With HSE06, we obtain for the Pt_Pd defect (5-fold site) in orthorhombic Sr2Pd3AlSi4 [C222, orthorhombic] (substitution level 1/9) a substitution energy E_sub of -0.70 eV.
With PBEsol, we obtain for the Te_Cl defect (4-fold site) in triclinic KCl3 [P-1, triclinic] (substitution level 1/24) a net magnetic moment of the simulation cell (spin only) of 1 Bohr magnetons and a maximum spin magnetic moment on a single atom of 0.374 Bohr magnetons.
With HSE06, we obtain for monoclinic Al8As7Sb [Cm, monoclinic] a theoretical largest eigenvalue gap in the neighborhood of the Fermi level of 1.683 eV and a theoretical energy of the lowest unoccupied state relative to the highest occupied state of 1.683 eV.
Calculations on AgCuAlGaSe4 [Pm] with PBEsol yield an E_form of -0.47 eV per atom.